Q: What does r2SCAN+rVV10 give for AbbA–CaaC–AccA–CaaC-stacked 4L GaS (sites lettered from the bottom, anions in capitals) (remark: not checked against measurements)?
A: The energy of the top of the valence band measured from the vacuum level on the upper side, at 0.03 of the distance from Γ to K is -5.974 eV, the layer-resolved VBM weight (layer 1, numbered bottom to top) is 14 %, the layer-resolved VBM weight (layer 2, numbered bottom to top) is 37 %, the layer-resolved VBM weight (layer 3, numbered bottom to top) is 35 %, the layer-resolved VBM weight (layer 4, numbered bottom to top) is 13 % and the conduction band edge at M with respect to the vacuum level above the slab is -3.904 eV.

Q: What does r2SCAN on HSE06 geometries give for Sc at the Mg position complexed with Ga at the Mg position in magnesium monoxide in Fm-3m, cubic (charge -1, spin 1/2, about C2v symmetry, nucleus: Ga with 6 O at 2.19 to 2.44 Å, part of the defect, 2.71 Å from the atom with the most spin)?
A: The ⁶⁹Ga quadrupole coupling constant is -10.8 MHz and the N↑ − N↓ in the atom's Voronoi cell is 0.038 electrons.